Crystal & System & Theory & Result \\
\hline
first intermediate in the aqueous cleavage of the Si-Si bond of SiH-Si at a corner of a ten-atom cage cut from silicon and capped with H, as on a (111) face (a cluster model of silicon) by water & 3 further explicit waters, in pure water, associative path; at this point: adduct & B3LYP-D4/C-PCM & Si-Si distance (bond to the leaving group) 2.348 Å; Si-O distance (new bond) 1.870 Å; angle between the new bond and the bond to the leaving group 93 degrees \\
encounter complex of PtCl2(CO) and Si2H6 en route to the oxidative-addition product Pt(SiH3)2Cl2(CO) in the gas phase & singlet spin state & ωB97X-D3(BJ) & Si-Si distance (bond that the reaction breaks) 2.33 Å; Si-Si Mayer bond order (bond that the reaction breaks) 0.94; Pt-Si distance (shorter bond that the reaction forms) 2.40 Å; Pt-Si Mayer bond order (shorter bond that the reaction forms) 0.60; Pt-Si distance (longer bond that the reaction forms) 3.50 Å; Pt-Si Mayer bond order (longer bond that the reaction forms) 0.00 \\
intermediate in the aqueous oxidation of the Si-Si bond of Si(OH)3-SiH3 (a cluster model of silicon) by peracetic acid with HF & 3 further explicit waters, etchant at 1 mol/L, its parts already together, multistep oxidation; at this point: adduct & B3LYP-D4/C-PCM & Si-Si distance (bond to the leaving group) 2.350 Å \\
first intermediate in the aqueous cleavage of the Si-Si bond of Si(SiH3)(SnH3)(OH)-SiH3 (a cluster model of SiGeSn) by OH⁻ & 3 further explicit waters, etchant at 1 mol/L, associative path; at this point: adduct & B3LYP-D4/C-PCM & Si-Si distance (bond to the leaving group) 2.355 Å \\
the gas-phase silylation SiH2Cl2 + Si2H6 → SiH3SiHCl2 + SiH4 & - & ωB97X-D3(BJ) & Si-Si distance (new bond in the first product) 2.32 Å; Si-Si Mayer bond order (new bond in the first product) 0.93; Hirshfeld charge on the Si at the reaction site in the first product 0.26 e; Si-H distance (new bond in the second product) 1.48 Å; Si-H Mayer bond order (new bond in the second product) 0.96; Hirshfeld charge on the Si in the second product 0.29 e \\
first transition state in the aqueous cleavage of the Si-Si bond of Si(SiH3)2(OH)-SiH3 (a cluster model of silicon) by F⁻ & 3 further explicit waters, etchant at 1 mol/L, associative path; at this point: Si-F forms & B3LYP-D4/C-PCM & Si-Si distance (bond to the leaving group) 2.390 Å; magnitude of the imaginary frequency 99 cm-1; Si-F distance (forming bond) 2.135 Å; angle between the forming bond and the bond to the leaving group 177 degrees \\
gas-phase silylation SiHCl3 + SiHCl3 → SiHCl2SiCl3 + HCl & - & ωB97X-D3(BJ) & Si-Si distance (new bond in the first product) 2.31 Å; Si-Si Mayer bond order (new bond in the first product) 0.90; Hirshfeld charge on the Si at the reaction site in the first product 0.25 e; H-Cl distance (new bond in the second product) 1.28 Å; H-Cl Mayer bond order (new bond in the second product) 0.99 \\
second transition state in the aqueous cleavage of the Si-Si bond of SiH2(OH)-SiF3 (a cluster model of silicon) by F⁻ & 3 further explicit waters, etchant at 1 mol/L, associative path; at this point: Si-Si breaks & B3LYP-D4/C-PCM & Si-Si distance (bond to the leaving group) 3.044 Å; magnitude of the imaginary frequency 41 cm-1 \\